DFT results

a-SiO₂ (4.1 OH/nm²), O atom (in a molecule with no bond to the surface; bonded to C; one of 6 alike) of intact adsorbed dicobalt hexacarbonyl tert-butylacetylene, coverage 0.69 per nm²; r²SCAN ΔSCF on r²SCAN+rVV10 geometries (remark: not checked against measurements; one small patch, and a learned potential made the glass; the surface is metastable, as it has a lower form); core-level O 1s binding-energy shift (relative to O bonded to C in gaseous CCTBA): -0.55 eV; initial-state part of the O 1s shift (relative to O bonded to C in gaseous CCTBA): 0.04 eV; final-state (screening) part of the O 1s shift (relative to O bonded to C in gaseous CCTBA): -0.59 eV
SiO₂/Si(110) interface, O atom (bonded to 1 H at 1.00 Å and 2 Si at 1.74 Å; bonded to the added H; 2.6 Å into the amorphous SiO2 from the interface) at interstitial H (charge +1; 3.0 Å into the amorphous SiO2 from the interface) in a stack; HSE06 ΔSCF (remark: atoms' shifts narrowly missed their lab check; one small model of the interface); O 1s binding energy shift with respect to the same atom without the defect: 3.63 eV
pristine (001) facet of C54-type TiSi₂, O atom (bonded to C, and to Si and Ti of the surface) of intact adsorbed CF3COOH, coverage 0.64 per nm²; RPBE ΔSCF on r²SCAN+rVV10 geometries (remark: not checked against measurements; the thin slab distorts; the surface is metastable, as it has a lower form); ΔBE(O 1s) vs. O bonded to C in CF₃COOH(g) (adsorbate-free surface work function Φ added): -3.39 eV
underdense amorphous InGaZnO₄ of density 5.53 g/cm³, O atom (neighbours Ga at 1.85 Å (which has 4 O), Ga at 1.88 Å (4 O), Zn at 2.05 Å (5 O); 2.61 Å from the defect) at interstitial H (charge -1; as H on metal; nearest metals Ga at 1.7 Å, Ga at 2.0 Å, Zn at 2.9 Å, Ga at 2.9 Å and Ga at 3.4 Å); r²SCAN ΔSCF (remark: not checked against measurements; a learned potential made the glass; usually not the lowest form at this charge; includes a lasting rearrangement of the glass; without the cell's charged background, about 0.2 eV higher per unit of positive charge); O 1s core-level shift (CLS) from the mean O binding energy in the pristine film: -0.09 eV
amorphous layers of HfO₂ and SiO₂ between TiN(001) contacts with 1.7 × 10¹⁴ cm⁻² of additional oxygen, O atom (bonded to 1 Al at 1.89 Å, 2 Hf at 2.07 to 2.16 Å and 1 Ti at 2.22 Å; bonded to the added Al; 2.1 Å into the amorphous HfO2 from the electrode's outer plane) at Al on N's site (2.3 Å into the amorphous HfO2 from the electrode's outer plane) in a stack; r²SCAN ΔSCF (remark: atoms' shifts narrowly missed their lab check; one small model of the interface; includes a wider rearrangement of the stack; atoms move off their sites); O 1s binding energy shift with respect to the same atom without the defect: 1.35 eV
monoclinic ZrO2 (space group P21/c), Mg on Zr's site next to interstitial H, charge -1, atom: O with 1 H at 0.99 Å, 2 Zr at 2.16 to 2.26 Å, 1 Mg at 2.24 Å and 1 O at 2.62 Å, 1.0 Å from the defect; r²SCAN ΔSCF (remark: such values missed their lab check); O 1s core-level shift relative to the same site in the perfect crystal: 1.34 eV; ΔEB(O 1s) relative to the perfect-crystal O site average: 1.12 eV; initial-state contribution to the O 1s core-level shift relative to the same site in the perfect crystal: 0.57 eV; final-state contribution to the O 1s core-level shift relative to the same site in the perfect crystal: 0.77 eV
rhombohedral perovskite AlLaO₃, Si at the Al position, charge +1, atom: O with 1 Si at 1.81 Å, 1 Al at 2.00 Å and 4 La at 2.54 to 2.86 Å, 1.8 Å from the defect; PBEsol ΔSCF on r²SCAN geometries (remark: such values missed their lab check); ΔBE(O 1s) vs. defect-free bulk: 0.46 eV
HfO₂/SiO₂/Si(001), O atom (bonded to 1 Si at 1.66 Å and 1 Hf at 1.99 Å with an angle of 130°; 2.7 Å from the defect's centre; 2.6 Å into the amorphous SiO2 from the SiO2/HfO2 interface nearest the channel's lower face) at an O vacancy (charge 0; 2.2 Å into the amorphous SiO2 from the Si/SiO2 interface at the channel's lower face) in a stack; PBEsol ΔSCF on HSE06 geometries (remark: atoms' shifts narrowly missed their lab check; one small model of the interface); O 1s XPS peak shift on the binding-energy scale, measured from the mean position inside the defect-free amorphous SiO₂ covering the top of the channel: -1.54 eV; initial-state part of the O 1s shift (relative to the mean line inside the amorphous SiO2 on the channel's upper face without the defect): -0.68 eV; final-state (screening) part of the O 1s shift (relative to the mean line inside the amorphous SiO2 on the channel's upper face without the defect): -0.86 eV
orthorhombic HfO2(100) on amorphous Al2O3, O atom (bonded to 3 Al at 1.83 to 1.92 Å and 1 Hf at 2.38 Å; 0.8 Å into the amorphous Al2O3 from the interface) in a stack; PBEsol ΔSCF on HSE06 geometries (remark: atoms' shifts narrowly missed their lab check; one small model of the interface; the band offset between the layers probably has the wrong sign); O 1s XPS chemical shift referenced to the mean line in the interior of the orthorhombic HfO₂: 0.82 eV; initial-state part of the O 1s shift (relative to the mean line inside the orthorhombic HfO2): 0.11 eV; final-state (screening) part of the O 1s shift (relative to the mean line inside the orthorhombic HfO2): 0.71 eV
amorphous Al₂O₃/amorphous InGaZnO₄ heterostructure, O atom (bonded to 1 H at 1.00 Å, 1 Sn at 1.97 Å and 1 Zn at 2.03 Å; bonded to the added H and Sn; 0.6 Å into the amorphous InGaZnO4 from the interface) at Sn on Ga's site with added H (charge +2; 0.5 Å into the amorphous InGaZnO4 from the interface) in a stack; HSE06 ΔSCF (remark: atoms' shifts narrowly missed their lab check; one small model of the interface; includes a wider rearrangement of the stack; atoms move off their sites); O 1s core-level shift with respect to the mean binding energy in the interior of a-InGaZnO₄ without the defect: 1.64 eV
sapphire (Al₂O₃), defect pair of C at the Al position and Ga at the Al position, charge +1, atom: O with 1 C at 1.30 Å and 1 Al at 2.00 Å, 1.3 Å from the defect; HSE06 ΔSCF on r²SCAN geometries (remark: such values missed their lab check); ΔBE(O 1s) vs. defect-free bulk: 2.80 eV
In₂O₃ in the amorphous phase, O atom (neighbours In at 2.08 Å (which has 5 O), In at 2.09 Å (6 O), In at 2.21 Å (5 O); 3.62 Å from the defect) at an O vacancy holding one H (charge +1; as H on metal; the missing O was bonded to 3 In; nearest metals In at 2.1 Å, In at 2.3 Å, In at 3.1 Å, In at 3.7 Å and In at 3.9 Å); LAK ΔSCF on r²SCAN geometries (remark: not checked against measurements; a learned potential made the glass; includes a lasting rearrangement of the glass; without the cell's charged background, about 0.2 eV higher per unit of positive charge); O 1s core-level shift (CLS) from the mean O binding energy in the pristine film: -0.25 eV